Simulation summary

When an isolated pair of neutral Si and Ge atoms (lowest electronic state found, classical scattering by the repulsive part of the potential, by centre-of-mass energy) is calculated with scalar-relativistic r²SCAN (remark: not checked against measurements), the transport cross section at 100 eV is 3.12 Å², the transport cross section at 300 eV is 1.83 Å², the transport cross section at 1000 eV is 0.940 Å² and the transport cross section at 3000 eV is 0.436 Å².

We ran scalar-relativistic CCSD(T) on an isolated pair of neutral H and Cr atoms (lowest electronic state found, classical scattering by the repulsive part of the potential, by centre-of-mass energy) (remark: not checked against measurements) and found that its transport cross section at 100 eV is 0.781 Å² and its transport cross section at 300 eV is 0.355 Å².

When the oxygen–arsenic neutral-atom pair in isolation (lowest electronic state found, classical scattering, repulsive part of the potential, vs. center-of-mass energy) is calculated with scalar-relativistic PBE0 (remark: not checked against measurements), the transport cross section at 100 eV is 2.46 Å², the transport cross section at 300 eV is 1.46 Å², the transport cross section at 1000 eV is 0.679 Å² and the transport cross section at 3000 eV is 0.304 Å².

We ran scalar-relativistic MP2 on the sulfur–rhenium neutral-atom pair in isolation (lowest electronic state found, classical scattering, repulsive part of the potential, vs. center-of-mass energy) (remark: not checked against measurements) and found that its transport cross section at 100 eV is 3.98 Å², its transport cross section at 300 eV is 2.52 Å², its transport cross section at 1000 eV is 1.34 Å² and its transport cross section at 3000 eV is 0.690 Å².

We ran scalar-relativistic ωB97M-V on the cobalt–osmium neutral-atom pair in isolation (lowest electronic state found, classical scattering, repulsive part of the potential, vs. center-of-mass energy) (remark: not checked against measurements) and found that its transport cross section at 100 eV is 3.97 Å², its transport cross section at 300 eV is 2.65 Å², its transport cross section at 1000 eV is 1.57 Å² and its transport cross section at 3000 eV is 0.882 Å².

We ran scalar-relativistic LDA on the scandium–tellurium neutral-atom pair in isolation (lowest electronic state found, classical scattering, repulsive part of the potential, vs. center-of-mass energy) (remark: not checked against measurements) and found that its transport cross section at 100 eV is 4.75 Å², its transport cross section at 300 eV is 2.87 Å², its transport cross section at 1000 eV is 1.45 Å² and its transport cross section at 3000 eV is 0.733 Å².

When the arsenic–indium neutral-atom pair in isolation (lowest electronic state found, classical scattering, repulsive part of the potential, vs. center-of-mass energy) is calculated with scalar-relativistic PBE0 (remark: not checked against measurements), the transport cross section at 100 eV is 4.54 Å², the transport cross section at 300 eV is 2.94 Å², the transport cross section at 1000 eV is 1.65 Å² and the transport cross section at 3000 eV is 0.863 Å².

When the titanium–bromine neutral-atom pair in isolation (lowest electronic state found, classical scattering, repulsive part of the potential, vs. center-of-mass energy) is calculated with scalar-relativistic MP2 (remark: not checked against measurements), the transport cross section at 100 eV is 4.03 Å², the transport cross section at 300 eV is 2.42 Å² and the transport cross section at 1000 eV is 1.21 Å².

We ran scalar-relativistic r²SCAN on an isolated pair of neutral Ga and Xe atoms (lowest electronic state found, classical scattering by the repulsive part of the potential, by centre-of-mass energy) (remark: not checked against measurements) and found that its transport cross section at 100 eV is 4.88 Å², its transport cross section at 300 eV is 3.00 Å², its transport cross section at 1000 eV is 1.67 Å² and its transport cross section at 3000 eV is 0.873 Å².

When an isolated pair of neutral Zn and Tc atoms (lowest electronic state found, classical scattering by the repulsive part of the potential, by centre-of-mass energy) is calculated with scalar-relativistic PBE0 (remark: not checked against measurements), the transport cross section at 100 eV is 4.13 Å², the transport cross section at 300 eV is 2.56 Å², the transport cross section at 1000 eV is 1.41 Å² and the transport cross section at 3000 eV is 0.770 Å².

We ran scalar-relativistic CCSD(T) on the vanadium–gold neutral-atom pair in isolation (lowest electronic state found, classical scattering, repulsive part of the potential, vs. center-of-mass energy) (remark: not checked against measurements; less sure, as one determinant describes the pair poorly) and found that its transport cross section at 100 eV is 4.33 Å², its transport cross section at 300 eV is 2.77 Å², its transport cross section at 1000 eV is 1.58 Å² and its transport cross section at 3000 eV is 0.857 Å².

We ran scalar-relativistic LDA on the chromium–cesium neutral-atom pair in isolation (lowest electronic state found, classical scattering, repulsive part of the potential, vs. center-of-mass energy) (remark: not checked against measurements) and found that its transport cross section at 100 eV is 4.58 Å², its transport cross section at 300 eV is 2.83 Å², its transport cross section at 1000 eV is 1.49 Å² and its transport cross section at 3000 eV is 0.781 Å².

We ran scalar-relativistic r²SCAN on the helium–hafnium neutral-atom pair in isolation (lowest electronic state found, classical scattering, repulsive part of the potential, vs. center-of-mass energy) (remark: not checked against measurements) and found that its transport cross section at 100 eV is 1.72 Å², its transport cross section at 300 eV is 0.888 Å², its transport cross section at 1000 eV is 0.381 Å² and its transport cross section at 3000 eV is 0.154 Å².

We ran scalar-relativistic ωB97M-V on an isolated pair of neutral Ar and Rb atoms (lowest electronic state found, classical scattering by the repulsive part of the potential, by centre-of-mass energy) (remark: not checked against measurements) and found that its transport cross section at 100 eV is 4.56 Å², its transport cross section at 300 eV is 2.55 Å², its transport cross section at 1000 eV is 1.20 Å² and its transport cross section at 3000 eV is 0.571 Å².

We ran scalar-relativistic PBE0 on the S–S pair (neutral atoms, isolated) (lowest electronic state found, classical scattering, repulsive part of the potential, vs. center-of-mass energy) (remark: not checked against measurements) and found that its transport cross section at 100 eV is 3.17 Å², its transport cross section at 300 eV is 1.76 Å², its transport cross section at 1000 eV is 0.773 Å² and its transport cross section at 3000 eV is 0.327 Å².

We ran scalar-relativistic CCSD(T) on the xenon–thallium neutral-atom pair in isolation (lowest electronic state found, classical scattering, repulsive part of the potential, vs. center-of-mass energy) (remark: not checked against measurements) and found that its transport cross section at 100 eV is 6.34 Å² and its transport cross section at 300 eV is 4.08 Å².

When the copper–mercury neutral-atom pair in isolation (lowest electronic state found, classical scattering, repulsive part of the potential, vs. center-of-mass energy) is calculated with scalar-relativistic LDA (remark: not checked against measurements), the transport cross section at 100 eV is 4.64 Å², the transport cross section at 300 eV is 2.98 Å², the transport cross section at 1000 eV is 1.68 Å² and the transport cross section at 3000 eV is 0.939 Å².

When the nitrogen–tellurium neutral-atom pair in isolation (lowest electronic state found, classical scattering, repulsive part of the potential, vs. center-of-mass energy) is calculated with scalar-relativistic r²SCAN (remark: not checked against measurements), the transport cross section at 100 eV is 3.10 Å², the transport cross section at 300 eV is 1.78 Å², the transport cross section at 1000 eV is 0.857 Å² and the transport cross section at 3000 eV is 0.380 Å².

When an isolated pair of neutral Tc and Sb atoms (lowest electronic state found, classical scattering by the repulsive part of the potential, by centre-of-mass energy) is calculated with scalar-relativistic r²SCAN (remark: not checked against measurements), the transport cross section at 100 eV is 5.40 Å², the transport cross section at 300 eV is 3.43 Å², the transport cross section at 1000 eV is 1.90 Å² and the transport cross section at 3000 eV is 1.04 Å².

We ran scalar-relativistic r²SCAN on an isolated pair of neutral He and W atoms (lowest electronic state found, classical scattering by the repulsive part of the potential, by centre-of-mass energy) (remark: not checked against measurements) and found that its transport cross section at 100 eV is 1.74 Å², its transport cross section at 300 eV is 0.905 Å², its transport cross section at 1000 eV is 0.389 Å² and its transport cross section at 3000 eV is 0.156 Å².

We ran scalar-relativistic Hartree-Fock on the nitrogen–selenium neutral-atom pair in isolation (lowest electronic state found, classical scattering, repulsive part of the potential, vs. center-of-mass energy) (remark: not checked against measurements) and found that its transport cross section at 100 eV is 2.50 Å², its transport cross section at 300 eV is 1.43 Å², its transport cross section at 1000 eV is 0.650 Å² and its transport cross section at 3000 eV is 0.284 Å².

We ran scalar-relativistic ωB97M-V on the magnesium–rubidium neutral-atom pair in isolation (lowest electronic state found, classical scattering, repulsive part of the potential, vs. center-of-mass energy) (remark: not checked against measurements) and found that its transport cross section at 100 eV is 3.75 Å², its transport cross section at 300 eV is 2.00 Å², its transport cross section at 1000 eV is 0.973 Å² and its transport cross section at 3000 eV is 0.441 Å².

When the nitrogen–palladium neutral-atom pair in isolation (lowest electronic state found, classical scattering, repulsive part of the potential, vs. center-of-mass energy) is calculated with scalar-relativistic ωB97M-V (remark: not checked against measurements), the transport cross section at 100 eV is 2.46 Å², the transport cross section at 300 eV is 1.51 Å², the transport cross section at 1000 eV is 0.772 Å² and the transport cross section at 3000 eV is 0.345 Å².

We ran scalar-relativistic MP2 on the helium–silver neutral-atom pair in isolation (lowest electronic state found, classical scattering, repulsive part of the potential, vs. center-of-mass energy) (remark: not checked against measurements) and found that its transport cross section at 100 eV is 1.57 Å², its transport cross section at 300 eV is 0.803 Å², its transport cross section at 1000 eV is 0.341 Å² and its transport cross section at 3000 eV is 0.124 Å².